Simulation summary

CrB-type ScSi was studied in RPBE, where its density of states within about 0.2 eV of the Fermi level equals 0.534 states/eV per atom and its mean Fermi velocity equals 4.216 10⁵ m/s.
θ-TaN [P-6m2, No. 187] (+3% uniaxial strain along [0001]) was studied in DFT (PBEsol), where its density of states within about 0.2 eV of the Fermi level equals 0.034 states/eV per atom, its energy relative to the unstrained cell equals 22.67 meV/atom and its uniaxial stress, positive in tension equals 22.36 GPa.
purple plague (Al$_2$Au) [Fm-3m, No. 225] was studied in revTPSS, where its density of states within about 0.2 eV of the Fermi level equals 0.295 states/eV per atom and its mean Fermi velocity equals 11.20 10⁵ m/s.
Within PW91, AlWTiC [P6$_3$mc, No. 186] is found to have a density of states within about 0.2 eV of the Fermi level of 0.439 states/eV per atom.
Within optB88-vdW, Heusler Ga$_2$IrLi (at 9 GPa) is found to have a density of states within about 0.2 eV of the Fermi level of 0.363 states/eV per atom and a mean Fermi velocity of 8.523 10⁵ m/s.
antifluorite Rh$_2$P was studied in DFT (PBEsol), where its density of states within about 0.2 eV of the Fermi level equals 0.310 states/eV per atom, its mean Fermi velocity equals 8.758 10⁵ m/s, its shear modulus (Hill average) equals 96.23 GPa, its Young's modulus (Hill average) equals 256.5 GPa, its elastic constant C11 equals 526.5 GPa and its elastic constant C12 equals 120.8 GPa.
rock-salt SnAs (at 1.5 GPa) was studied in optB88-vdW, where its density of states within about 0.2 eV of the Fermi level equals 0.345 states/eV per atom and its mean Fermi velocity equals 13.94 10⁵ m/s.
Nb2CAs MAX phase [P63/mmc] was studied in DFT (PBE), where its density of states within about 0.2 eV of the Fermi level equals 0.375 states/eV per atom.